[r2SCAN+rVV10] SbPTeSe₂ [Cm] (remark: doubtful: it includes the strain energy of another functional's geometry): ΔH_f = -0.1 eV per atom
[r2SCAN+SOC] Sc₂RuPd intermetallic [Fm3̄m]: ΔH_f = -0.8 eV per atom
[r2SCAN meta-GGA] Cd₇STe₆ [R3̄m]: ΔH_f = -0.4 eV per atom
[mBEEF] Na2La2Se3S [Cm]: ΔH_f = -2.0 eV per atom